First-principles data

Task: estimate the rev-vdW-DF2 result for MoO2Br2(ads) → MoOBr2(ads) + O(ads) on the Mo(111) surface (remark: this method puts whole depositions too far uphill).
Answer: reaction energy E_rxn, non-interacting separate adsorbates 0.03 eV

Task: estimate the rev-vdW-DF2 result for the reaction cyclo[C(CH2CH2)CHCHCHCHCH]* → cyclo[C(CHCH2)CHCHCHCHCH]* + H* on Ru(10-15) (remark: not checked against measurements).
Answer: reaction energy E_rxn, non-interacting separate adsorbates -0.74 eV

Task: estimate the r2SCAN+rVV10 result for the reaction [C2H3O2]* + MoCl5 → Cl* + [C2H3O2]MoCl4* at a full inhibitor layer of acetic acid (bound by AcOH → C2H3O2* + ½ H2; 5.6 per nm²) on pristine (100) surface of TiN (surface cell area 1.78 nm²) (remark: not checked against measurements; its electronic state is in doubt).
Answer: reaction energy before product desorption, relative to the separated reactants -1.61 eV

Task: estimate the rev-vdW-DF2//r2SCAN+rVV10 result for the reaction O-H* + RuO4 → O-RuO3(OH)* on a-Al2O3 (7.2 OH/nm²) (surface cell area 1.11 nm²) (remark: not checked against measurements; one patch of a glass that a learned potential made; other bonds change too; the slab has a lower form).
Answer: reaction energy before product desorption, relative to the separated reactants 0.13 eV

Q: What does r2SCAN+rVV10//rev-vdW-DF2 give for the reaction CH3CH2CH2C* → CH3CH2CHC* + H* on Rh(211) (remark: not checked against measurements; the slab's lower magnetic state isn't used)?
A: The reaction energy E_rxn, non-interacting separate adsorbates is -0.16 eV.

Q: What does RPBE//rev-vdW-DF2 give for the reaction SiCl2F2* → SiCl2F* + F* on Si-terminated Mo5Si3(110) (remark: not checked against measurements)?
A: The reaction energy E_rxn, non-interacting separate adsorbates is -0.12 eV.

Q: What does rev-vdW-DF2//r2SCAN+rVV10 give for the reaction O-H* + Mo(NMe2)4 → O-Mo(NMe2)3* + HNMe2 (Mo(NMe2)4 = tetrakis(dimethylamido)molybdenum) on methyl-terminated amorphous SiO2 with residual OH (2.8 Si-CH3 and 1.4 OH per nm²), a model of SiOCH (surface cell area 1.45 nm²) (remark: not checked against measurements; its electronic state is in doubt; one patch of a glass that a learned potential made; the slab may have a lower form)?
A: The reaction energy before product desorption, relative to the separated reactants is -1.10 eV and the energy of desorption of the volatile product is 0.42 eV.

Task: estimate the RPBE//rev-vdW-DF2 result for Hf(NH3)Cl2(a) → HfCl2(a) + NH3(a), HfN(100), Hf/N termination (remark: this method puts whole depositions too far uphill; the program warned about an electronic state).
Answer: reaction energy E_rxn, non-interacting separate adsorbates 0.12 eV

Q: What does r2SCAN+rVV10//rev-vdW-DF2 give for the reaction SiCl3I* → SiCl2I* + Cl* on Si-terminated IrSi(011) (axes b < a < c) (remark: not checked against measurements)?
A: The reaction energy E_rxn, non-interacting separate adsorbates is -2.01 eV.

Q: What does rev-vdW-DF2 give for the elementary step SiHN(C(CH3)(NCH3))(CH3)* → SiH* + Me-amd* on NiSi(111) with mixed Ni/Si termination (Me-amd: N,N'-dimethylacetamidinate) (remark: not checked against measurements; the surface itself rearranges)?
A: The reaction energy E_rxn, non-interacting separate adsorbates is -0.72 eV.

Task: estimate the optB88-vdW//r2SCAN+rVV10 result for the reaction Hf(NO3)4 → Hf(NO3)3* + NO3* on hydroxylated monoclinic ZrO2(-111) with 4.5 bridging OH nm⁻² (surface cell area 1.33 nm²) (remark: not checked against measurements).
Answer: ΔE, separated reactants → adsorbed products, annealed surface -3.24 eV

Q: What does r2SCAN+rVV10//rev-vdW-DF2 give for the dissociation of adsorbed CNH2 to adsorbed CNH and H on Sc/Si-terminated ScSi(010) (unit cell with c < a < b) (remark: not checked against measurements; the program warned about an electronic state)?
A: The reaction energy E_rxn, non-interacting separate adsorbates is -0.73 eV.

Task: estimate the optB88-vdW//r2SCAN+rVV10 result for the reaction O-[C6H11]* + HfCl4 → O-HfCl3* + [C6H11]Cl at a full inhibitor layer of 3-hexyne (bound by hexyne + H* → C6H11*; 2.7 per nm²) on amorphous TiO2 with 4.1 OH per nm² (1.46 nm² cell) (remark: not checked against measurements; one patch of a glass that a learned potential made).
Answer: reaction energy before product desorption, relative to the separated reactants -1.05 eV and reaction energy from the separated reactants to the separated products -0.24 eV

Q: What does RPBE//rev-vdW-DF2 give for the surface reaction SiBrCl2_ads → SiBrCl_ads + Cl_ads on C54-type TiSi2(131) terminated by both Si and Ti atoms (axis convention a < b < c) (remark: not checked against measurements)?
A: The reaction energy E_rxn, non-interacting separate adsorbates is -1.16 eV.

Task: estimate the r2SCAN+rVV10 result for the reaction HfCl4 → HfCl3* + Cl* on bare Cu(110) (1.08 nm² cell) (remark: not checked against measurements).
Answer: ΔE, separated reactants → adsorbed products, annealed surface -2.03 eV

Q: What does optB88-vdW//rev-vdW-DF2 give for SiH2Cl(ads) → SiH2(ads) + Cl(ads) on hexagonal MoSi2(10-11) (Si termination) (remark: not checked against measurements; a pose with a barely broken bond is lower)?
A: The reaction energy E_rxn, non-interacting separate adsorbates is -0.55 eV.

Q: What does r2SCAN+rVV10//rev-vdW-DF2 give for the reaction SiI2CH2CHCH2* → CH2CHCH2* + SiI2* on Ni-terminated δ-Ni2Si(100) (axes b < a < c) (remark: not checked against measurements; a bond is so stretched that an adsorbate may be little more than its pieces)?
A: The reaction energy E_rxn, non-interacting separate adsorbates is 0.38 eV.

Task: estimate the r2SCAN+rVV10//rev-vdW-DF2 result for the transfer of hfac from adsorbed SiOC(CF3)(CHC(CF3)(O)) to the Ir(211) surface to leave an adsorbed Si atom (hfac: hexafluoroacetylacetonate) (remark: not checked against measurements).
Answer: reaction energy E_rxn, non-interacting separate adsorbates 0.45 eV

Q: What does r2SCAN+rVV10//rev-vdW-DF2 give for MoBr4(a) + H(a) → MoBr3(a) + HBr(a) on Mo3Si(110) (Si-terminated) (remark: this method puts whole depositions too far uphill)?
A: The reaction energy E_rxn, non-interacting separate adsorbates is 0.45 eV.

Task: estimate the r2SCAN+rVV10 result for the reaction SiH2(g) → SiH2* (addition to dangling bonds; the Si atom bridges the two sites) at the two atoms of one dimer (bare Ge and bare Ge) on otherwise H-covered Ge(001)-2×1 (2.56 nm² cell) (remark: not checked against measurements; a structure isn't fully relaxed).
Answer: ΔE_rxn from the separated reactants to the product -3.32 eV

Q: What does RPBE//rev-vdW-DF2 give for the reaction Ta(C2H5)I4* → Ta(C2H4)I4* + H* on Al-terminated Al3Ta(110) (remark: this method puts whole depositions too far uphill)?
A: The reaction energy E_rxn, non-interacting separate adsorbates is 0.60 eV.

Task: estimate the HSE06-D3(BJ)//r2SCAN+rVV10 with a ωB97M-V cluster correction result for the etch step F2(g) → F (on the site's neighbour H) + F (on the site's own Si), with the surface's Si-H parted, which frees HF (the first reaction of F2 near the Si-Si back bond of (*Si)(*SiH)2SiH) on H-terminated Si(110) (one H per surface Si atom) (cell area 1.25 nm²) (remark: not checked against measurements).
Answer: reaction energy ΔEr (product relative to isolated reactants) -6.83 eV

Task: estimate the RPBE//r2SCAN+rVV10 result for the etch step H(g) → H (on its neighbour Si), with the surface's Ge-Si parted (the first reaction of H• near the Ge-Si back bond of (*Si)2(*SiF)GeF) on Si0.5Ge0.5(100)-(2×1), with one F on each dimer atom (at a site where one Si atom starts bonded to Si at 2.35, Ge at 2.39, Ge at 2.40, Ge at 2.40 Å, 1.22 nm² cell) (remark: not checked against measurements; one random arrangement of the alloy).
Answer: ΔE from the separated reactants to the product -1.13 eV

Q: What does optB88-vdW//rev-vdW-DF2 give for SiH2(ads) → SiH(ads) + H(ads) on the W(110) surface (remark: not checked against measurements)?
A: The reaction energy E_rxn, non-interacting separate adsorbates is -0.43 eV.

Q: What does rev-vdW-DF2 on r2SCAN+rVV10 geometries give for the reaction Al-O + NH3 → Al-NH2 + H-O of one molecule with one Al-O bond in amorphous phase of Zr2Al2O7 (averaged over 3 representative bonds) (remark: the same calculation in r2SCAN+rVV10 missed its lab check on reaction energies; a learned potential made the glass; the search is unsure in glasses with a metal; at some sites the attacked bond doesn't fully break; at some sites it includes a lasting rearrangement of the glass)?
A: The energy of reaction from the separated gas molecule and glass, negative when energetically favored is 1.76 eV.

Q: What does rev-vdW-DF2//r2SCAN+rVV10 give for the etch step *TaCl4 + *Cl → TaCl5(g) (the Ta is an adatom, and takes Cl from the terrace) on Ta(110) with 3.3 Cl per nm² on its terrace (1.23 nm² cell) (remark: not checked against measurements)?
A: The ΔE_rxn including desorption of the products is 5.16 eV.

Q: What does RPBE//rev-vdW-DF2 give for the reaction CH3N(C)CH2* → CH3N(C)CH* + H* on Ni(111) (remark: not checked against measurements)?
A: The reaction energy E_rxn, non-interacting separate adsorbates is 0.22 eV.

Task: estimate the r2SCAN+rVV10//rev-vdW-DF2 result for the reaction AlCpCl2* → AlCl2* + (Cp)* on Al-terminated θ-CuAl2(001) (remark: this method puts whole depositions too far uphill).
Answer: reaction energy E_rxn, non-interacting separate adsorbates -0.08 eV

Q: What does rev-vdW-DF2 give for *CHNC + *O → *CNC + *OH on Co(0001) (remark: not checked against measurements)?
A: The reaction energy E_rxn, non-interacting separate adsorbates is 0.36 eV.

Q: What does rev-vdW-DF2 give for the reaction cyclo[CH2CHCHCHCH2CHCHCH]* → cyclo[CH2CHCHCHCHCHCHCH]* + H* on Si-terminated PtSi(011) (axes b < a < c) (remark: not checked against measurements)?
A: The reaction energy E_rxn, non-interacting separate adsorbates is 0.10 eV.

Q: What does r2SCAN+rVV10//rev-vdW-DF2 give for the reaction SiHCH3* → SiCH3* + H* on Co/Si-terminated CoSi2(110) (remark: not checked against measurements)?
A: The reaction energy E_rxn, non-interacting separate adsorbates is -0.48 eV.

Q: What does rev-vdW-DF2 give for NiSi2(111), Si-terminated: cyclo[CCHCHCHCH]* → CHCHCHCCH* (remark: not checked against measurements)?
A: The reaction energy E_rxn, non-interacting separate adsorbates is 0.74 eV.